* KC2N5H4O6 [P1]: r2SCAN+rVV10 volume 11.0 Å³ per atom
* NbW2Mo [Immm]: PET-OMat-S (machine-learned potential) volume 16.5 Å³ per atom